| crystal | symmetry | system | functional | net Bader charge on Ge in the ground state [e] | defect-induced change in the Bader charge on germanium [e] |
|---|---|---|---|---|---|
| diamond-cubic Ge | Fd-3m, No. 227 | P_{Ge}–Ga_{Ge} complex, at the measured lattice, charge 0, atom: Ge with 1 P at 2.40 Å and 3 Ge at 2.46 to 2.47 Å, 2.4 Å from the defect | r²SCAN | 0.16 | 0.16 |